First-principles data

formula, space group, measured, theory, remark, result
LiNaS, P42/mmc, -, SCAN+rVV10, -, E_f -1.37 eV/atom
CrNiO3, R-3, -, DFT (PBEsol), -, net magnetic moment μ 0.00 μB per atom
Cd2S3Se3Zn4, P3m1, -, DFT (r2SCAN), without LO-TO splitting, highest phonon wavenumber at q = 0 (without LO–TO splitting) 324 cm-1
wurtzite AlN, P63mc, "refractive index 2.15 (wurtzite, 300 K, infrared)", HSE06+BSE, -, index of refraction n at a wavelength of 589 nm accounting for electron-hole attraction 2.175
AlPd4ZnZr2, P-3m1, -, AM05, -, E_f -0.73 eV/atom
ordered Hf0.5Zr0.5Zn, P4/mmm, -, hybrid DFT (HSE06), -, bulk modulus K 115 GPa
ordered MoS1.75Te0.25, R3m, -, DFT (PBEsol), -, bulk modulus K 71 GPa
C2SiTi, Pmn21, -, DFT (r2SCAN), -, E_f -0.25 eV/atom